Computed values

r2SCAN+rVV10 predicts that NaHfSeS (R3̄m) has an E_f of -1.56 eV/atom.
DFT (r2SCAN) gives CsRb₂VO₄ (I4̄2m) an E_f of -2.31 eV/atom.
hybrid DFT (HSE06) gives GaSiP (P2₁) a calculated E_gap of 1.89 eV.
Boltzmann transport at a constant relaxation time (r2SCAN's bands fitted to HSE06's, with spin-orbit coupling) gives Li₂PdH₄ (I4/mmm) an n-type power factor anisotropy at 600 K (best-axis peak over worst-axis value at the same doping) of 1.7, a thermoelectric power factor (PF) anisotropy ratio, best/worst axis, with hole doping optimised for the best axis (T = 600 K) of 3.0 and a N_v*K* at 600 K for a hole density of 10²¹ cm⁻³ of 3.1.
DFT (r2SCAN) predicts that LaNiGe (P6₃/mmc) has a calculated density of 7.04 g/cc, a signed distance to the hull of all other phases (positive above) of 18 meV per atom, a cohesive energy E_c of 4.90 eV/atom and a DOS(E_F) of 1.07 per eV per atom.
r2SCAN+rVV10 gives CsBiBr₄ (P4/nbm) a calculated density of 5.33 g/cc, a signed distance to the hull of all other phases (positive above) of 151 meV per atom and a cohesive energy E_c of 2.68 eV/atom.
hybrid DFT (HSE06) gives diniobium pentoxide (P2) a static relative permittivity of 33.0. When Nb2O5 (amorphous) is measured, the static permittivity is 40.
derived from perturbation theory for the dielectric response (r2SCAN) gives Ta₃O₇F (P2/c) a largest principal refractive index of 2.48 and a largest principal Born effective charge of Ta of 9.75 e.
DFT (r2SCAN) gives Ba₂ThMn₂As₄ (C2/m) an E_f of -1.22 eV/atom.
DFT (r2SCAN) predicts that YMgAu₂ (Fm3̄m) has a net magnetic moment μ of 0.00 Bohr magnetons per atom.
r2SCAN+rVV10 predicts that Sr₂AuAs (Fm3̄m) has a calculated density of 6.87 g/cc, a signed distance to the hull of all other phases (positive above) of 37 meV per atom and a cohesive energy E_c of 3.79 eV/atom.
hybrid DFT (HSE06) gives BiGeO₂(AsO₄) (P1) a net magnetic moment μ of 0.00 Bohr magnetons per atom.